{"compound": "InGaO3", "space_group": "R-3", "system": "(0001) surface, 18.8 Å film", "method": "PBE+D3(BJ)", "remark": "doubtful: it includes the strain energy of another functional's geometry", "surface energy [J/m²]": 1.42}
{"compound": "AlSb", "system": "(110)-oriented surface, 8.7 Å film", "method": "LAK", "surface energy [J/m²]": 0.66}
{"compound": "Nb2C", "space_group": "#164", "system": "(11-20)-oriented surface, 7.8 Å film", "method": "DFT-PBEsol", "remark": "doubtful: it includes the strain energy of another functional's geometry", "surface energy [J/m²]": 3.22}
{"compound": "β-CoAl", "system": "(110)-oriented surface, 12.1 Å film", "method": "DFT-PBE", "surface energy [J/m²]": 2.13}
{"compound": "alpha-LiGaO2", "space_group": "R-3m", "system": "(11-20) surface, 7.2 Å film", "method": "DFT-PBEsol", "remark": "doubtful: it includes the strain energy of another functional's geometry", "surface energy [J/m²]": 1.91}
{"compound": "GaSn", "space_group": "#194", "system": "(10-10)-oriented surface, 7.6 Å film", "method": "DFT (LDA)", "remark": "doubtful: it includes the strain energy of another functional's geometry", "surface energy [J/m²]": 0.59}
{"compound": "CoWP", "space_group": "#62", "system": "(010)-oriented surface, 7.5 Å film", "method": "DFT (LDA)", "remark": "doubtful: it includes the strain energy of another functional's geometry", "surface energy [J/m²]": 2.98}
{"compound": "WAs2", "space_group": "#12", "system": "(100)-oriented surface, 15.8 Å film", "method": "DFT-PBEsol", "surface energy [J/m²]": 1.37}